{"formula": "gas-phase dissociative ionization e⁻ + GaMe(OH2) → Ga(OH2)⁺ + CH3 + 2 e⁻", "xc": "r²SCAN-D4//ωB97X-D3(BJ)", "remark": "not checked against measurements", "thermochemical threshold energy at 0 K [eV]": 7.76}
{"formula": "the gas-phase dissociative ionization e⁻ + Ti(NH2)2(NMe2)2 → Ti(NH2)2(NMe2) + NMe2⁺ + 2 e⁻", "xc": "B2GP-PLYP-D3(BJ)//ωB97X-D3(BJ)", "remark": "not checked against measurements; a ground state's spin is unsure; the ion is taken intact, though it has a lower isomer", "thermochemical threshold energy at 0 K [eV]": 12.25}